Calculated properties

Q: What does CCSD(T)//ωB97X-D3(BJ) give for the gas-phase reaction AlCl₃ + HBr → AlBrCl₂ + HCl?
A: The ΔH_rxn at 298 K is 0.7 kJ mol⁻¹.

Task: estimate the optB88-vdW on rev-vdW-DF2 geometries result for an ordered monolayer of the amine C4H11N (R-NH2 → RNH2*, R = butyl) on clean Re(0001) (areal density 5.08 nm⁻², 1-molecule supercell) (remark: this kind of calculation missed its lab check; such changes were mostly too negative; noisy by about 0.05 eV).
Answer: work function change upon coating -3.05 eV

Q: What does r2SCAN+rVV10 give for the band of the bend of OH bonded to Hf and Zr (mixed with the bend of OH bonded to Hf and two Zr; the highest in wavenumber of 3 such; one mode per cell) at the reacting site after the step O-HfCl3* + H2O → O-HfCl2(OH)* + HCl (earlier: HfCl4 binds at O-H and loses Cl as HCl) on (1̄11) facet of monoclinic ZrO₂ hydroxylated to 4.5 bridging OH sites per nm² (in-plane cell area of 1.3 nm²) (remark: the product may have lower forms)?
A: The weight of the assigned motion in the band is 55 %.

Q: What does transition-state theory with Eckart tunneling on PW6B95-D3(BJ)//ωB97X-D3(BJ) give for the gas-phase reaction BBr₂OH + H₂O → BBr(OH)₂ + HBr (remark: the same calculation in ωB97M-V missed its lab check on rates)?
A: The log10 of the high-pressure-limit rate constant (cm³ molecule⁻¹ s⁻¹) at 100 °C is -18.2, the log10 of the high-pressure-limit rate constant (cm³ molecule⁻¹ s⁻¹) at 200 °C is -17.3, the log10 of the high-pressure-limit rate constant (cm³ molecule⁻¹ s⁻¹) at 300 °C is -16.6 and the log10 of the high-pressure-limit rate constant (cm³ molecule⁻¹ s⁻¹) at 400 °C is -16.1.

Task: estimate the r2SCAN result for N incorporated on the As sublattice adjacent to Si incorporated on the Ga sublattice (N_{As}–Si_{Ga}) in ZB gallium arsenide (Cs-symmetric defect, net charge -1).
Answer: Si–N bond length at the defect (64-site supercell, single k-point) 1.721 angstrom and total spin magnetic moment 0 μ_B

Q: What does r2SCAN give for interstitial Ge near the interface of HfO2/SiO2 on Si0.75Ge0.25(001) strained to Si (2.3 Å into the amorphous SiO2 from interface 4, the lower (001) face of Si0.75Ge0.25 against SiO2, bonded to 3 O at charge +2, bonded to 1 H + 1 O + 1 Si at charge 0) (remark: one site in one model; the defect moves or rebonds away from this site; the same calculation in HSE06 missed its lab check)?
A: The Hubbard U of the defect level, U_eff, with q = +1 as the middle charge state is -0.70 eV.

Task: estimate the ωB97M-V/SMD//B3LYP-D4 result for the first transition state for Si–Ge bond cleavage in Si(OH)F₂-GeH₃ (SiGe cluster model) by HF in water (3 further explicit waters, etchant at 1 mol/L, associative path; at this point: Si-F forms and 2 H transfers).
Answer: Wiberg bond index of the Si–Ge bond to the leaving group 0.92, charge of the central Si in Knizia's intrinsic atomic orbital scheme 1.63 e, IAO partial charge of the leaving germanium atom 0.19 e and Si-F Wiberg bond order (forming bond) 0.17

Task: estimate the HSE06 result for an interstitial Ta atom (Taᵢ) in 4H-silicon carbide (4H polytype, charge +2, spin 1/2, about Cs symmetry, nucleus: C with 4 Si at 1.84 to 1.89 Å, 3.96 Å from the atom with the most spin, mean of 2 alike).
Answer: ¹³C Fermi contact term a 17.5 MHz, ¹³C anisotropic hyperfine parameter b (A∥ = a + 2b) 1.40 MHz, spin-up minus spin-down electron count in the atom's Voronoi cell 0.013 electrons, s-orbital spin population in the atom's PAW sphere 0.003 electrons and l = 1 component of the spin population in the atom's PAW sphere 0.006 electrons

Q: What does HSE06 give for Zn on a lattice site (Zn_{C}) in cubic diamond (carbon) (charge 0, spin 1, about C2v symmetry, nucleus: C with 3 C at 1.49 to 1.50 Å and 1 Zn at 1.84 Å, with the most spin, mean of 2 alike)?
A: The ¹³C Fermi contact term a is 35.7 MHz, the ¹³C anisotropic hyperfine parameter b (A∥ = a + 2b) is 25.6 MHz, the spin-up minus spin-down electron count in the atom's Voronoi cell is 0.420 electrons, the s-orbital spin population in the atom's PAW sphere is 0.019 electrons and the l = 1 component of the spin population in the atom's PAW sphere is 0.280 electrons.

Q: What does r2SCAN with HSE06 band edges give for Ni incorporated on the Al sublattice (Ni_{Al}) in cubic ordered Ga₀.₂₅Al₀.₇₅P (space group P4̄3m) (ordered alloy, under the most favorable growth conditions for the defect, Δμ_Ni = -0.66 eV and Δμ_Al = -1.19 eV relative to the elemental phases) (remark: not converged with the cell's size; not checked against measurements)?
A: The formation energy at the VBM for charge state +1 is 1.90 eV.

Q: What does RPBE on rescaled PBEsol geometries give for the cubic cobalt (221) surface (space group Fm3̄m) (non-reconstructed, misoriented from the (111) plane) (remark: not checked against measurements)?
A: The surface formation energy is 2.08 J m-2.
Experimentally, Co (Fm-3m) has a mean surface energy of 1.95 J/m² (solid at melting point).

Task: estimate the HSE06 result for W on Ga's site with added H near the interface of amorphous Al2O3 on β-Ga2O3(-201) (β-Ga₂O₃, d = 0.3 Å from interface 1) (remark: one site in one model; one charge is only metastable; includes a wider rearrangement of the stack; not checked against measurements).
Answer: Fermi-level position of the 0/-1 charge-state crossover above the β-Ga₂O₃ VBM 5.24 eV

Task: estimate the ωB97M-V/C-PCM//B3LYP-D4 result for the aqueous cleavage of the Si-N bond of Si(NH2)2(OH)-NHSiH3 (a cluster model of silicon nitride) by HF2⁻ (1 further explicit water, etchant at 1 mol/L, associative path) (remark: this method missed its lab check; the change with temperature is unreliable; probably overstates the barrier, as another protonated group would leave first; with so few waters the barrier may be far off; ωB97M-V's Si-N barriers are far below those from measured etch rates).
Answer: log10 of the per-bond transition state theory rate in s⁻¹ at 80 °C in 1 M etchant 1.2

Task: estimate the optB86b-vdW on r2SCAN geometries result for solute Cr atoms in orthorhombic dinickel silicide (space group Pnma) (rich limits from the elemental reference phases or the onset of spontaneous vacancy formation, neglecting secondary compound phases) (remark: the same calculation in r2SCAN missed its lab check).
Answer: Ni-rich equilibrium activation enthalpy of diffusion via V_Ni, with its most stable site as the zero of energy 3.00 eV and equilibrium activation energy Q for diffusion via Ni vacancies in the Si-rich limit, measured from its lowest-energy site 1.69 eV

Task: estimate the HSE06 result for vacant O site near the junction of GeO₂ with the (001) surface of Ge (interface 1, depth 0.4 Å into a-GeO₂, 2 germanium neighbors) (remark: one site in one model; a metastable level; this method missed its lab check).
Answer: (-1/-2) charge transition level above the Ge VBM 0.56 eV, E_CBM(Ge) − ε(-1/-2) 0.10 eV, (-1/-2) charge transition level above the VBM of amorphous GeO₂ 4.10 eV and separation between the amorphous GeO₂ conduction-band edge and the -1/-2 trap level, EC − Et 1.08 eV

Task: estimate the rev-vdW-DF2 result for I-precovered (6.8 nm⁻²), Al-terminated θ-CuAl₂(001) with adsorbed H₂ (in-plane cell area 1.46 nm²).
Answer: intramolecular H–H bond length of the adsorbed species 0.75 angstrom

Q: What does rev-vdW-DF2 give for the reaction (CH3)2NNH2* → N(CH3)2* + NH2* on Ru(0001) precovered with 4.9 C2H5 per nm² (1.02 nm² cell) (remark: this method missed its lab check on clean surfaces' barriers; the layer has a lower arrangement that the search missed; the barrier may be too high, as the path starts above the reactants' lowest state; the search may have missed a lower arrangement of the layer; any barrier to entering the layer is left out)?
A: The apparent activation barrier, referenced to the gas-phase reactant is -0.18 eV.

Task: estimate the r2SCAN on HSE06 geometries result for B incorporated on the Si sublattice adjacent to Hf incorporated on the Si sublattice (B_{Si}–Hf_{Si}) in beta-silicon nitride (charge 0, spin 1/2, about Cs symmetry, nucleus: Si with 4 N at 1.69 to 1.76 Å, 1.76 Å from the atom with the most spin) (remark: the isotropic part lacks core polarization).
Answer: ²⁹Si a_iso 22.6 MHz and anisotropic HF interaction constant b for ²⁹Si (defined by A∥ = a + 2b) 0.40 MHz

Task: estimate the HSE06//r2SCAN+rVV10 result for the removal of one surface atom as TiF4(g) on HF-covered fluorinated anatase TiO₂(001) (4.7 terminal F and 0.8 adsorbed HF per nm²) (surface area of 1.28 nm² per cell) (remark: not checked against measurements; a rebuilt layer, which a real surface needn't reach; an upper bound).
Answer: E_removal (easiest site found, any ligands from the surface) 3.67 eV

Q: What does ωB97M-V//ωB97X-D3(BJ) give for the gas-phase reaction MoOF₄ + H₂O₂ → MoO(OOH)F₃ + HF?
A: The Eckart tunneling correction factor for the highest transition state at 100 °C is 1.3, the Eckart tunneling correction factor for the highest transition state at 200 °C is 1.2, the Eckart tunneling correction factor for the highest transition state at 300 °C is 1.1 and the Eckart tunneling correction factor for the highest transition state at 400 °C is 1.1.

Task: estimate the PBEsol + Boltzmann transport result for C14 Os₂Y (space group P6₃/mmc) (remark: the same calculation in r2SCAN missed its lab check; the phonons aren't converged; the lattice has imaginary phonons at 295 K in one or more functionals; the mean free path is too short for Boltzmann transport to be reliable).
Answer: electron-phonon resistivity at 295 K along [100] 86.4 μΩ-cm, ρc(295 K), phonon-limited 47.8 μΩ-cm and directionally averaged electron-phonon resistivity at 295 K 68.1 μΩ-cm

Task: estimate the r2SCAN+rVV10 result for the removal of one surface atom as H2O(g) on tetragonal SrTiO₃(001) surface with SrO termination, bare to begin with, plus 7.4 adsorbed HF per nm² (surface area of 1.21 nm² per cell) (remark: not checked against measurements; a rebuilt layer, which a real surface needn't reach; an upper bound).
Answer: E_removal (easiest site found, any ligands from the surface) 1.12 eV

Q: What does r2SCAN with half a core hole give for an O atom (neighbours In at 2.11 Å (which has 5 O), In at 2.17 Å (6 O), In at 2.26 Å (5 O), Zn at 2.27 Å (5 O)) in amorphous In-Zn oxide (In:Zn = 2:1) (defect-free, quenched sample 5, 1 eV broadening, energy scale calibrated to ZnO's measured peak) (remark: not checked against measurements; a learned potential made the glass)?
A: The O K-edge XANES peak height (absolute cross section, peak 1 of 2) is 0.98 Mb and the O K-edge XAS peak cross-section (peak 2 of 2) is 1.08 Mb.

Task: estimate the rev-vdW-DF2 result for OH* on NbSi₂(101̄2) (Si-terminated) with 13.7 O per nm² pre-adsorbed (in-plane cell area 1.53 nm²) (remark: the surface itself rearranges; the layer has a lower arrangement that the search missed; may include a further rebuilding of the surface).
Answer: net Bader charge of the adsorbate -0.78 e, change in work function due to adsorption -0.25 eV and maximum harmonic vibrational wavenumber of the adsorbate 3746 cm⁻¹